Simulation summary

Within r2SCAN meta-GGA, the O29 Ta12 (100) surface (C2/m) (top layer a half-occupied layer of O, then Ta, O (out of TaO), a half-occupied layer of O, Ta (out of TaO), O, O, a half-occupied layer of O and Ta) is found to have a surface energy σ of 1.2 J/m2.
the Co2 Hf1 Si2 (001) surface (I4/mmm) (top layer a half-occupied layer of Hf, then Si) was studied in r2SCAN meta-GGA, where its surface energy σ equals 2.2 J/m2.
V_{H} in C2H10As2N2O4 (C2/c) (site (0.15, 0.19, 0.95), multiplicity 8, Wyckoff letter f) was studied in r2SCAN+rVV10 with HSE06 band edges, where its (+/0) donor level above the valence band equals 1.07 eV, its (+/0) donor level below the conduction band equals 3.70 eV, its (0/-) acceptor level above the valence band equals 1.18 eV and its (0/-) acceptor level below the conduction band equals 3.59 eV.
Within r2SCAN with HSE06 band edges, V_{Mg} in ordered Mg0.5Cd0.5O (R3m) (in the growth limit that most favours this defect) is found to have a defect formation energy at the valence band maximum (q = +2) of 3.25 eV, a defect formation energy at the valence band maximum (q = +1) of 3.50 eV, a defect formation energy at the valence band maximum (q = -1) of 4.71 eV and a defect formation energy at the valence band maximum (q = -2) of 6.32 eV.
Within r2SCAN+rVV10 with HSE06 band edges, V_{B} in B1 Bi1 S4 Sn1 (P2_1) (in the growth limit that most favours this defect) is found to have a defect formation energy at the valence band maximum (q = +1) of 0.94 eV, a defect formation energy at the valence band maximum (q = 0) of 2.21 eV, a defect formation energy at the valence band maximum (q = -1) of 2.43 eV and a defect formation energy at the valence band maximum (q = -3) of 4.62 eV.
Within r2SCAN meta-GGA, the C2 Co1 Y1 (011) surface (Amm2) (top layer Co, then C) is found to have a vacuum work function of 4.2 eV.
Within r2SCAN with HSE06 band edges, Pr_{Mg} in Be1 Mg1 P4 Sn2 (I-4) is found to have a ZPL position for hole capture by a center of charge -1 of 1.45 eV, a lattice relaxation energy for hole capture by the -1 charge state of 0.69 eV, a mean phonon energy ħω for hole capture at q = -1 of 14 meV, a lower limit of the Huang-Rhys parameter for hole capture at q = -1 of 49.1, a crossing-point barrier for nonradiative multiphonon hole capture by the center in charge state -1 of 0.21 eV and a luminescence peak if a centre of charge -1 captures a hole radiatively of 0.76 eV.
Co_{Pb} in β-PbO was studied in r2SCAN+rVV10 with HSE06 band edges, where its (2+/+) double donor level above the valence band equals 0.72 eV, its (2+/+) double donor level below the conduction band equals 2.24 eV, its (+/0) donor level above the valence band equals 1.62 eV, its (+/0) donor level below the conduction band equals 1.34 eV, its (0/-) acceptor level above the valence band equals 2.87 eV and its (0/-) acceptor level below the conduction band equals 0.09 eV.